Simulation summary

Ge-site Zn (Zn_Ge) in Ca₃Ru₄Ge₄ (calcium ruthenium germanide) [I-43m, cubic] (1 in every 12 substituted) was studied in PET-OMat-S (machine-learned potential), where its substitution energy equals 1.6 eV.

Sn-site Sb (Sb_Sn) in A15 SnTa₃ (1 in every 16 substituted) was studied in BEEF-vdW (remark: doubtful: it includes the strain energy of another functional's geometry), where its substitution energy equals -0.3 eV.

Fe-site Au (Au_Fe) in FeSi (iron silicide) [Pm-3m, cubic] (1 in every 16 substituted) was studied in optB88-vdW (remark: doubtful: it includes the strain energy of another functional's geometry), where its substitution energy equals 4.1 eV.

Within HSE, Ni-site Co (Co_Ni) in V₇Ni intermetallic [I4/mmm, tetragonal] (1 in every 4 substituted) (remark: doubtful: it includes the strain energy of another functional's geometry) is found to have a substitution energy of 0.1 eV.

C-site N (N_C) in AuC₂Hf₄S [P-6m2, hexagonal] (1 in every 8 substituted) was studied in r²SCAN, where its substitution energy equals -1.3 eV.

Te-site Sb (Sb_Te) (next to 4 Zn) in HgS₂TeZn₂ [P3m1, trigonal] (1 in every 8 substituted) was studied in LDA (remark: doubtful: it includes the strain energy of another functional's geometry), where its substitution energy equals 1.1 eV.

Within HSE, W-site Pt (Pt_W) in alpha-O₃W [P4/nmm, tetragonal] (1 in every 8 substituted) (remark: doubtful: it includes the strain energy of another functional's geometry) is found to have a substitution energy of 10.3 eV.

Within HSE, Sb-site Pb (Pb_Sb) in CoZnSb (cobalt zinc antimonide) [F-43m, cubic] (1 in every 8 substituted) (remark: doubtful: it includes the strain energy of another functional's geometry) is found to have a substitution energy of 1.2 eV.

Cr-site Rh (Rh_Cr) (3-fold site) in Cr₂₃C₆ (chromium carbide) [Fm-3m, cubic] (1 in every 23 substituted) was studied in r²SCAN, where its substitution energy equals 0.7 eV.

Within GGA-PBEsol, Cu-site Te (Te_Cu) in rhombohedral CuLaO₃ (1 in every 8 substituted) (remark: doubtful) is found to have a substitution energy of -2.2 eV.

Mo substituting for Ti in TiRu2NiAl2 [P4mm] (1 in 4) was studied in vdW-DF-cx (remark: doubtful: it includes the strain energy of another functional's geometry), where its substitution energy equals 1.9 eV.

Within optB88-vdW, K-site Ca (Ca_K) (site 3 of 3) in K₃NaZn₂Sn₂ intermetallic [Pm, monoclinic] (1 in every 12 substituted) (remark: doubtful: it includes the strain energy of another functional's geometry) is found to have a substitution energy of -0.1 eV.

Ga-site Al (Al_Ga) in Sc₄Ru₂GaSn intermetallic [R-3m, rhombohedral] (1 in every 4 substituted) was studied in HSE, where its substitution energy equals 0.2 eV.

Within optPBE-vdW, In substituting for Ge in K2MnGeF6 [R-3] (1 in 4) (remark: doubtful: it includes the strain energy of another functional's geometry) is found to have a substitution energy of -0.1 eV.

Zn-site Al (Al_Zn) in K₂NaZnF₆ (potassium sodium zinc fluoride) [I4/m, tetragonal] (1 in every 4 substituted) was studied in GGA-PBEsol, where its substitution energy equals -7.9 eV.

Mg-site Ag (Ag_Mg) in MgScZnIn intermetallic [F-43m, cubic] (1 in every 8 substituted) was studied in r²SCAN, where its substitution energy equals 0.2 eV.

Pt-site Pd (Pd_Pt) (4-fold site) in Sr₂MnPt₃Si₄ (strontium manganese platinum silicide) [C222, orthorhombic] (1 in every 9 substituted) was studied in vdW-DF2 (remark: doubtful: it includes the strain energy of another functional's geometry), where its substitution energy equals 0.5 eV.

In-site Hg (Hg_In) in Al₃As₂InSb₂ [Cm, monoclinic] (1 in every 4 substituted) was studied in HSE (remark: doubtful: it includes the strain energy of another functional's geometry), where its substitution energy equals 1.3 eV.

Co substituting for Fe in VFeIrPt [Pmmm] (1 in 8) was studied in MACE-MPA-0 (machine-learned potential), where its substitution energy equals 0.1 eV.

N-site As (As_N) (site 1 of 3) in CHf₂N₅Zr₄ [Pmmm, orthorhombic] (1 in every 20 substituted) was studied in HSE, where its substitution energy equals 4.6 eV.

Fe substituting for W in hexagonal WC [P-6m2] (1 in 18) was studied in r²SCAN, where its substitution energy equals 2.6 eV.

Within MACE-MPA-0 (machine-learned potential), N-site P (P_N) (site 2 of 4) in AsGa₅N₄ [R3m, rhombohedral] (1 in every 16 substituted) is found to have a substitution energy of 2.0 eV.

Within r²SCAN+D3(BJ), N-site H (H_N) in Zr₃GaN (zirconium gallium nitride) [Cmcm, orthorhombic] (1 in every 6 substituted) is found to have a substitution energy of 4.0 eV.

Within r²SCAN+SOC, Ag-site Zn (Zn_Ag) in Ag₂HgSe₂ (silver mercury selenide) [P-1, triclinic] (1 in every 14 substituted) (remark: doubtful: it includes the strain energy of another functional's geometry) is found to have a substitution energy of 0.5 eV.